First-principles data

[LAK on r²SCAN geometries] amorphous InGaZnO4 of low density (5.53 g/cm³), Ga atom (neighbours O at 1.79, 1.85, 1.85 and 1.91 Å; nearest metal Ga at 3.13 Å; 4.39 Å from the defect) at an O vacancy (charge +1; the missing O was bonded to 1 In and 2 Ga; nearest metals Ga at 1.7 Å, In at 1.8 Å, Ga at 2.5 Å, Zn at 3.4 Å and In at 3.4 Å) (remark: a learned potential made the glass; this form is never the stable one in HSE06): s-projected atomic spin population (PAW sphere) = 0.003 electrons, np↑ − np↓ within the atomic PAW sphere = 0.003 electrons, d-projected spin population within the atomic PAW sphere = 0.002 electrons
[r²SCAN-D4//PBE0-D3(BJ)] gas-phase reaction InMe2(StBu) → InMe2 + StBu (remark: not checked against measurements): BDE_298 = 298.4 kJ/mol
[RPBE + dilute-defect thermodynamics with r²SCAN vibrations] Mo3Al [Pm-3n], interstitial Al, Al-Mo dumbbell on Mo's site, oriented about ⟨011⟩ (remark: not checked against measurements): base-10 logarithm of the equilibrium number of defects per lattice site at 400 °C in the stoichiometric compound = -44.2, log10 ceq (per lattice site) at 400 °C, Al-rich by 0.2 at.% = -39.9, log10 ceq (per lattice site) at 400 °C, Mo-rich by 0.2 at.% = -48.5
[PBE0-D3(BJ)//ωB97X-D3(BJ)] the gas-phase dissociative electron attachment e⁻ + PI3 → PI2⁻ + I (remark: not checked against measurements): 0 K thermochemical limit for the reaction = -0.06 eV
[r²SCAN-D4//ωB97X-D3(BJ)] gas-phase dissociation SiI(NMe2)2 → SiI(NMe2) + NMe2 (remark: not checked against measurements): bond dissociation energy (BDE) at 0 K = 2.04 eV
[HSE06+D3(BJ)//r²SCAN+rVV10] Pt_6 cluster supported on a MoS2 monolayer, best structure from the search, no reaction with the substrate (remark: the same calculation in r2SCAN+rVV10 missed its lab check; the program warned about an electronic state): cluster binding energy per atom vs. separated adatoms on the surface (positive = bound) = 0.84 eV, cohesive energy per atom of the adsorbed cluster, including its bonding to the surface, vs. free atoms (positive = bound) = 3.84 eV, E_4 + E_2 − EN (adsorbed clusters, N the total number of atoms) = 1.86 eV
[LDA] Ce-doped polar orthorhombic ZrO2 (Pca2₁) with Ce on 6.25% of cation sites, (111) layer strained biaxially by +3%, random alloy modelled by a single Zr30Ce2O64 SQS, no domain walls, long axis as 1 and polarization direction as 3, fluorite taken as the nonpolar reference (remark: not checked against measurements): clamped-film piezoelectric coefficient d33,f along the film normal = 2.93 pm/V
[optB88-vdW//rev-vdW-DF2] reaction CCHO* + O* → CCO* + OH* on the Mo(321) surface (remark: the same calculation in rev-vdW-DF2 missed its lab check): activation energy Ea (reference: reactants adsorbed separately) = 1.65 eV
[transition-state theory on rev-vdW-DF2//r²SCAN+rVV10] amorphous Si3N4 with 4.3 NH2 and 4.3 NH per nm², carrying the product of Mo(C6H6)2 → Mo(C6H6)* + C6H6, reaction Mo(C6H6)* + H2 → Mo(H2)* + C6H6 (with the co-reactant's H-H bond parted), 1.16 nm² supercell, gas pressure 10 Pa (remark: not checked against measurements; a higher saddle may lie on the way; a lower path may exist; a structure isn't fully relaxed; includes a rearrangement of the surface; its edge-sharing tetrahedra may be unusually reactive; its electronic state is in doubt; one patch of a glass that a learned potential made; the adsorbed molecule has a nearly broken bond; the precursor's own reaction is doubtful; the products lie above the transition state; the saddle may be that of another motion; the slab has a lower form; with estimated vibrations): log10 of the forward rate constant from the adsorbed state (s⁻¹) at 250 °C = -7.2
[r²SCAN] monoclinic HfO2 [P21/c], N on O's site next to Sr on Hf's site, charge -1, at a 3-fold site of O, C1 symmetry, local vibrational mode: the only one (remark: may lie within the host's longitudinal optical band): mode kinetic energy fraction on the defect N = 0.66, mode kinetic energy fraction on O at 1.54 Å from the defect's N = 0.12, kinetic energy distribution (KED) fraction for one oxygen atom in the vicinity of the defect = 0.06
[r²SCAN] amorphous In-Ga-Zn oxide (In:Ga:Zn = 4:2:3), O atom (bonded to 1 In and 2 Zn; to 1 In, 1 Ga and 2 Zn without the defect; 3.91 Å from the defect) at interstitial H (charge -1; as H on metal; nearest metals Zn at 1.7 Å, In at 2.0 Å, Zn at 2.4 Å, Ga at 3.2 Å and In at 3.2 Å) (remark: not checked against measurements; a learned potential made the glass; usually not the lowest form at this charge; without the cell's charged background, about 0.2 eV higher per unit of positive charge; with the core hole its sign may differ): initial-state O 1s core-level binding energy shift relative to the O average in the defect-free film = -0.60 eV, O 1s binding energy shift in the initial-state approximation, relative to the same atom without the defect = -0.30 eV
[PBEsol + Landauer transport] CsCl-type NiAl bicrystal with Al-for-Ni substitution at its Σ5 (310)[001] symmetric tilt boundary, solute coverage of 1.29 nm⁻² (remark: the same calculation in r2SCAN missed its lab check on pure metals' clean boundaries; may not be converged): solute-induced increase in specific grain boundary resistance = 0.066 fΩ m², areal resistance = 0.622 fΩ m², average reflection probability R = 38.5 %, specific Landauer conductance (per unit area) = 0.6190 ×10¹⁵ S/m²
[HSE06 ΔSCF on r²SCAN+rVV10 geometries] Si(100)-p(2×2) (clean, buckled dimers), F atom (in C4F6, which has no bond to the surface; bonded to C; F-C 1.35 Å; one of 4 alike) of reacted octafluorocyclobutane (split into C4F6 (with no bond to the surface) and 2 × F (on Si)), coverage = 0.85/nm2 (remark: its lab check passed, but had no case like this; other products may be lower): F 1s core ionization energy (relative to the vacuum level of the surface with no adsorbate, calibrated using one experimental peak) = 693.13 eV
[scalar-relativistic MP2] two-atom system of uncharged Be and Co in free space, unrestricted formalism, lowest electronic state obtained (remark: less sure, as one determinant describes the pair poorly; unlike r2SCAN's): net number of unpaired spins at a separation of 1.4 Å = 3
[ωB97X-D3(BJ)] gaseous Mo(O)Et⁻, triplet, anion of: ethyloxomolybdenum (remark: a ground state's spin is unsure): distance between Mo and O = 1.689 Å, Mo–C distance (center to ligand) = 2.145 Å, angle between the Mo–C and Mo–O bonds = 125 deg
[r²SCAN + a Boltzmann size-effect model] Pd2Ta [#71], J ⟂ [100] within the (001) surface plane, single crystal, Fuchs-Sondheimer-type diffuse surfaces with p = 0 (remark: not checked against measurements; its bulk resistivity comes from a calculation that missed its lab check): line resistivity at 295 K (5 nm CD, aspect ratio 1) = 29.3 μΩ cm, line resistivity at 295 K (10 nm CD, aspect ratio 1) = 20.7 μΩ cm, line resistivity at 295 K (20 nm CD, aspect ratio 1) = 16.4 μΩ cm
[B2GP-PLYP-D3(BJ)//ωB97X-D3(BJ)] the gas-phase dissociative ionization e⁻ + SiEtCl → SiEt⁺ + Cl + 2 e⁻ (remark: not checked against measurements): 0 K thermochemical limit for the reaction = 11.26 eV
[transition-state theory on optB88-vdW//r²SCAN+rVV10] bare TiN(100) surface, reaction BuCCH → C6H10* (in which its C bonds to the surface's N; BuCCH = 1-hexyne), 1.16 nm² supercell, gas pressure 10 Pa (remark: r2SCAN+rVV10 missed its lab check on sticking probabilities; with estimated vibrations): log10 of the forward rate constant from the adsorbed state (s⁻¹) at 250 °C = 5.3
[r²SCAN] Ta_W in a-W4N, arithmetic mean over sites (remark: not checked against measurements; a learned potential made the glass): substitutional defect formation energy (bulk Ta and bulk W reservoirs) = -0.48 eV
[r²SCAN] amorphous 1:1:2 indium-gallium-zinc oxide, In atom (bonded to 5 O at 2.02 to 2.26 Å), undefected host, quenched structure no. 5 (remark: such values missed their lab check, which had only other elements; a learned potential made the glass): ¹¹⁵In nuclear quadrupole coupling constant (C_Q) = -365 MHz, EFG asymmetry parameter η = 0.40
[LAK on r²SCAN geometries] Si3Ge (space group P-4m2) in which Al replaces 0.694% of the Si atoms (2.5×10²⁰ cm⁻³), ordered alloy, periodic array of neutral dopants, site beside 2 Si and 2 Ge, at the undoped r2SCAN lattice, site symmetry mm2, no spin-orbit coupling (remark: not checked against measurements; another form is close in energy, and other methods may prefer it): VBM energy of the doped crystal relative to the pristine VBM, after alignment at the host cores = 0.062 eV, valence-band-edge spectral weight after doping = 91 %, Al character at the top of the valence band = 1.8 %, energy shift of the bottom of the conduction band on doping, with the cores of the host atoms lined up = 0.018 eV, Bloch spectral weight of the CB edge = 99 %, Al character at the bottom of the conduction band = 0.3 %
[PBEsol ΔSCF on r²SCAN geometries] Ru(0001)/a-HfO2/Ru(0001), O atom (bonded to 3 Hf at 2.01 to 2.14 Å; 5.0 Å into the amorphous HfO2 from the electrode's outer plane) in a stack (remark: atoms' shifts narrowly missed their lab check; one small model of the interface; the stack has a lower, rebuilt form; the shift's zero is unsure by a few tenths of an eV): O 1s core-level shift with respect to the mean binding energy in a-HfO2 3–5.5 Å from the metal = 0.03 eV, initial-state shift of the oxygen 1s binding energy from its average in the amorphous HfO2 at distances of 3 to 5.5 Å from the metal = -0.06 eV, O 1s binding-energy shift due to final-state effects (reference: average line in amorphous HfO2, 3 to 5.5 Å from the metal) = 0.09 eV
[HSE06-D3(BJ)//r²SCAN+rVV10] fluorinated α-Al2O3(0001), with 15.3 F per nm², reaction Al* + 3 F* + 2 C2H6(g) → Al vacancy + AlF(C2H5)2(g) + 2 HF(g) at a top Al atom (originally bonded to 3 O and 3 F), 1.37 nm² cell (remark: r2SCAN+rVV10 missed its lab check on which materials etch): overall reaction energy per removed atom = 8.35 eV
[DD-PBE0 on HSE06 geometries] 4H-silicon carbide [#186], O interstitial defect adjacent to C-site Cl (O_i–Cl_C), 4H polytype, charge 0, spin 1/2, on the quasi-cubic site of C, about Cs symmetry, nucleus: Si with 4 C at 1.87 to 1.90 Å and 1 Si at 2.59 Å, 2.59 Å from the atom with the most spin, mean of 2 alike: N↑ − N↓ in the atom's Voronoi cell = 0.058 electrons
[B3LYP-D4/C-PCM] second transition state in the aqueous cleavage of the Si-O bond of Si(OSi(OH)3)2(OH)-OSi(OH)3 (a cluster model of SiO2) by acid hydrolysis with H3O⁺, 3 further explicit waters, etchant at 1 mol/L, associative path; at this point: H transfer: Si–O_LG distance (LG: leaving group) = 1.861 Å, imaginary frequency magnitude = 555 cm-1
[HSE06] alpha-quartz silicon dioxide, O-site Se (Se_O), total magnetization (μB): 1 for q = +1, 0 for q = 0 (remark: such energies were too low in their lab check): vertical emission energy for recombination of a conduction band electron with the defect in charge state +1 = 4.67 eV, E_opt (vertical), electron photoionization to the conduction band from charge 0 = 6.69 eV, classical (Franck-Condon) emission energy for radiative hole capture at charge 0 = 1.13 eV, optical ionization energy (vertical) for hole detrapping from charge +1 = 3.15 eV
[r²SCAN] bixbyite indium(III) oxide, O vacancy (V_O), total magnetization (μB): 0 for q = +2, 1 for q = +1 (remark: one charge would lose its carrier to a band): ΔQ (+2/+1) = 1.82 amu^½ Å, peak atomic displacement for the +2/+1 charge-state pair = 0.09 Å
[optB86b-vdW] a stack of MoSe2, WSe2 and WSe2 (bottom to top) in AbA BaB AcA stacking, sites lettered from the bottom, anions in capitals, strained to a common lattice (remark: not checked against measurements): cell parameter a = 3.295 Å, interlayer binding energy Eb per interface = 25.01 meV/Å², Δφ (electrostatic potential in vacuum, above minus below) = -10.7 mV, out-of-plane 2D polarization (positive upward) = -0.095 pC/m
[HISS] zinc-blende SiGe [F-43m], Pt on Si's site, an ordered alloy, net spin 1 μB at charge -1 and 0 μB at charge -2 (remark: the same atoms are lower as another defect; the spin is unsure; such values missed their lab check): E_opt (vertical), electron photoionization to the conduction band from charge -2 = 0.24 eV, classical (Franck-Condon) emission energy for radiative hole capture at charge -2 = 1.11 eV
[PBEsol] AlN(10-10) slab with a single H adsorbed on every top-layer N and a single NH2 on every top-layer Al, band of the twist of CH2 bonded to C and N (3 modes per cell) at the reacting site after the step N-H* + Hf(NEtMe)4 → N-Hf(NEtMe)3* + HNEtMe, 0.9 nm² supercell (remark: the product may have lower forms): intensity-weighted centroid of the harmonic frequencies = 1268 cm-1
[r²SCAN] amorphous 4:1:1 indium-gallium-zinc oxide, O atom (bonded to 3 In and 1 Zn; 3.47 Å from the defect) at interstitial H (charge -1; as H on metal; nearest metals Zn at 1.8 Å, In at 1.8 Å, In at 2.8 Å, Ga at 2.9 Å and In at 3.0 Å) (remark: not checked against measurements; a learned potential made the glass; usually not the lowest form at this charge; without the cell's charged background, about 0.2 eV higher per unit of positive charge; with the core hole its sign may differ): initial-state O 1s core-level binding energy shift relative to the O average in the defect-free film = 0.13 eV, O 1s binding energy shift in the initial-state approximation, relative to the same atom without the defect = -0.03 eV
[PBEsol ΔSCF on r²SCAN geometries] ZrSiO4 [I41/amd], vacancy of O, charge 0, atom: Zr with 7 O at 2.11 to 2.28 Å, 2.3 Å from the defect (remark: such values missed their lab check, which had only other elements): Zr 3d XPS chemical shift relative to the defect-free host = -0.48 eV